Calculated properties

crystal & space group & system & method & remark & result \\
\hline
β-Si$_3$N$_4$(0001) surface with NH$_2$ and NH densities of 6.0 and 6.0 per nm², after 0.7 HCl per nm² were adsorbed & - & 1.50 nm² cell & r2SCAN+rVV10 & from a provisional projection & mean H-N ICOHP for added H bonded to 1 N -7.96 eV; mean hydrogen–nitrogen bond order (ICOBI) for added hydrogen bound to 1 N 0.70 \\
RuAl & Pm$\bar{3}$m & migration of the P interstitial & PBEsol + harmonic transition-state theory on rescaled r2SCAN geometries and vibrations & not checked against measurements; most of the impurity would be trapped at vacancies, so a measured diffusivity would be lower & log10 of the diffusion coefficient in m²/s at 100 °C -10.7; log10 of the diffusion coefficient in m²/s at 400 °C -8.7; log10 of the diffusion coefficient in m²/s at 800 °C -7.9; activation energy for diffusion from the Arrhenius slope at 400 °C 0.32 eV; base-10 logarithm of the Arrhenius prefactor for diffusion in m²/s at 400 °C -6.4 \\
Hf4Al3 & P6/mmm & - & rev-vdW-DF2 & - & ΔH$_f$(298 K), harmonic approximation -0.388 eV/atom \\
gas-phase dissociation GeMe(OMe)3⁻ → GeMe(OMe)2⁻ + OCH3 & - & - & ωB97M-V//ωB97X-D3(BJ) & not checked against measurements; the ion is at best metastable & ΔE$_{diss}$(0 K) 1.47 eV \\
RhSi & P2$_1$3 & freestanding [100]-oriented nanowire, 1.06 nm in diameter,, 32 atoms per repeat, as Rh16Si16 & DFT (r2SCAN) & - & mean change in bond length after relaxation, relative to the as-cut structure -1.4 %; maximum transverse internuclear separation d$_{max}$ in the wire 9.5 Å \\
Si segregant at the O-terminated Ir(111)/SiO$_2$(0001) coincidence interface (SiO$_2$ as α-quartz) & - & one solute atom per 0.83 nm², matched at 13:4 surface cells, rotated by 13.9°, SiO2 strained by -0.4% and -0.4% & DFT (PBEsol) & the same calculation in r2SCAN missed its lab check; an idealized interface, with no sites tried inside the SiO2; the partner has distorted; a lower, rearranged form isn't counted; the fracture surfaces are metastable; the bare oxygen-rich face may have a lower form & effect of solute on work of separation, per solute atom, Rice-Wang (positive = cohesion-enhancing, negative = embrittling), Ir-side fracture surface carrying the solute 1.97 eV \\
wurtzite-type GaN with lutetium substituted on 8.33% of the cation sites & - & (0001) film at +2% biaxial strain, one quasi-random Ga44Lu4N48 cell & DFT (r2SCAN) & not checked against measurements & k_t² 5.2 % \\
amorphous indium zinc oxide with an atomic In:Zn ratio of 1:3 & - & In atom (bonded to 5 O and 1 H; to 5 O without the defect; 1.89 Å from the defect) at an O vacancy holding one H (charge -1; as H on metal; the missing O was bonded to 2 In and 2 Zn; nearest metals Zn at 1.8 Å, In at 2.0 Å, In at 2.3 Å, Zn at 2.4 Å and Zn at 3.3 Å) & LAK on r2SCAN geometries & such values missed their lab check, which had only other elements; a learned potential made the glass; it may ionize in a larger cell; metals trap two of the electrons, and in HSE06 such forms are almost never as stable as charge +1 & ¹¹⁵In quadrupolar coupling constant C_Q 151 MHz \\